Calculated properties

Task: estimate the rev-vdW-DF2 result for loss of a C atom from CCHCHCHCC* to the Ir(211) surface, leaving CCHCHCHC* + C* (remark: this method missed its lab check).
Answer: activation energy from the adsorbed reactant 0.95 eV

Q: What does rev-vdW-DF2//r2SCAN+rVV10 give for the reaction HfCl2* + F* + HCl(g) → HfCl3* + HF(g) at a top Hf atom (originally bonded to 6 F) on (100) surface of HfF₄ (periodic surface cell, 1.52 nm² in area) (remark: not checked against measurements; a state may be metastable)?
A: The ΔE of ligand uptake is 0.59 eV.

Q: What does PBE0-D3(BJ)//ωB97X-D3(BJ) give for gaseous 2-C4F8 (name: (E)-octafluoro-2-butene)?
A: The IP_vert is 11.31 eV and the adiabatic ionization potential is 10.60 eV.

Task: estimate the r²SCAN result for the C–Sn complex (Cᵢ–Sn_{Si}) in elemental silicon (net charge 0 e) (remark: such values missed their lab check; one k-point can split like atoms by about 0.3 eV; the frozen core may make Si's shifts 10 to 20% too large).
Answer: ΔE_B(Si 2p) w.r.t. perfect bulk (initial-state approx., 1 atom, 1.2 Å from defect center) 0.18 eV, ΔE_B(Si 2p) w.r.t. perfect bulk (initial-state approx., 1 atom, 1.8 Å from defect center) 0.38 eV, mean initial-state Si 2p binding energy shift of 2 atoms at 3.0 Å from the defect centre, relative to the pristine crystal -0.14 eV, mean initial-state Si 2p binding energy shift of 2 atoms at 3.4 Å from the defect centre, relative to the pristine crystal -0.06 eV, mean initial-state Si 2p binding energy shift of 2 atoms at 3.6 Å from the defect centre, relative to the pristine crystal -0.06 eV and ΔE_B(Si 2p) w.r.t. perfect bulk (initial-state approx., 1 atom, 3.7 Å from defect center) -0.12 eV

Task: estimate the r2SCAN on r2SCAN+rVV10 geometries result for an N atom (in NH2; bonded to 2 H, and to O of the surface; accepting an H bond from O) of reacted NH (turned into NH2 (with H from the slab, on O)) on amorphous SiO2 with 4.1 OH per nm² (coverage 0.69 per nm²) (remark: one small patch, and a learned potential made the glass; the surface is metastable, as it has a lower form; other products may be lower).
Answer: Bader effective charge of nitrogen in the ground state -0.62 e, Bader charge of N with the core hole (hole charge included) -0.78 e and ΔN_Bader of the adsorbate (core-hole state minus ground state, overestimates charge transfer) 0.53

Q: What does rev-vdW-DF2 give for adsorbed CHCC on Si-terminated CoSi₂(111) carrying 8.1 pre-adsorbed O per nm² (slab area 1.12 × 10⁻¹⁴ cm² per cell) (remark: this method missed its lab check on clean surfaces; the surface itself rearranges; the layer rearranges into a lower form than its reference; an adsorbed state may be short-lived; the layer has a lower arrangement that the search missed; the search may have missed a lower arrangement of the layer; may include a further rebuilding of the surface)?
A: The ΔE_form (ref. CH₄(g) and H₂(g)) is 3.78 eV and the coverage-induced change in adsorption energy from the clean surface (positive if weaker) is -1.28 eV.

Q: What does LAK + Boltzmann transport with a constant mean free path give for MgAg2Cd (space group Fm-3m) (r2SCAN structure) (remark: the same calculation in r2SCAN missed its lab check)?
A: The apparent carrier concentration from the magnitude of the mean Hall coefficient at 295 K is 10.3 ×10²² cm⁻³ and the Hall mobility per nm of mean free path at 295 K is 0.652 cm2/V·s.

Task: estimate the rev-vdW-DF2//r2SCAN+rVV10 result for TaCl5 adsorbed on a full inhibitor layer of aniline (bound by aniline → C6H6N* + ½ H2; 1.9 per nm²) on bare ruthenium(0001) (1.57 nm² of surface per supercell) (remark: not checked against measurements; the inhibitors move aside, over an unknown barrier).
Answer: energy of molecular adsorption, with negative values meaning bound -2.21 eV